Simulation summary

copper (No. 225) was studied in r2SCAN meta-GGA, where its cell length a equals 3.579 Å. As measured, Cu (Fm-3m) has a = 3.61 Å (cubic).

Within DFT (PBEsol), Si substituting for Sb in Ca4In4SbAs3 (R3m) (1 in 4) is found to have a cell length a of 8.354 Å, a lattice parameter c of 16.33 Å, an average distance from the impurity site to the 7 nearest atoms of 2.941 Å and a relative variation of the volume per atom of -0.791 %.

Within DFT (PBEsol), a Bi_Mg center in B1 magnesium monoxide (12.5% Bi) is found to have a cell length a of 4.412 Å, an average distance from the impurity site to the 6 nearest atoms of 2.363 Å and a relative variation of the volume per atom of 15.14 %.

Sr substituting for Y in YCoGa5 (P4/mmm) (1 in 4) was studied in DFT (PBE), where its cell length a equals 4.253 Å, its lattice parameter c equals 6.888 Å, its average distance from the impurity site to the 12 nearest atoms equals 3.052 Å and its relative variation of the volume per atom equals 2.074 %.

Within DFT (PBEsol), Mg substituting for Ti in TiTaMo2 (Fm-3m) (1 in 8) is found to have a cell length a of 6.337 Å, an average distance from the impurity site to the 8 nearest atoms of 2.768 Å and a relative variation of the volume per atom of 0.349 %.

Rb2ClI (No. 123) was studied in DFT (PBEsol), where its cell length a equals 4.124 Å and its lattice parameter c equals 8.272 Å.

A F_O center (4-fold site) in NaLiNb2O6 (No. 146) (1 in 24) was studied in r2SCAN meta-GGA, where its cell length a equals 5.356 Å, its lattice parameter c equals 13.83 Å, its average distance from the impurity site to the 4 nearest atoms equals 2.241 Å and its relative variation of the volume per atom equals 0.474 %.

Within DFT (PBEsol), Co2Cu (No. 164) is found to have a cell length a of 2.463 Å and a lattice parameter c of 6.104 Å.